{"compound": "Mn2SnSe4", "space_group": "Cmmm, #65", "method": "PBEsol", "volume [Å³/atom]": 21.4}
{"compound": "ordered In0.25Ga0.25Al0.5P", "space_group": "P-42m, #111", "method": "DD-r2SCANH", "calculated band gap [eV]": 2.41}
{"compound": "Na3PSe3S", "space_group": "R3m, #160", "method": "PBEsol+SOC", "calculated band gap [eV]": 1.24}
{"compound": "dizirconium silicide", "space_group": "I4/mcm, #140", "system": "+0.8% (001) biaxial strain", "method": "mBEEF", "density of states within about 0.2 eV of the Fermi level [states/eV per atom]": 0.450, "energy relative to the unstrained cell [meV/atom]": 1.923, "mean in-plane stress, positive in tension [GPa]": 2.140}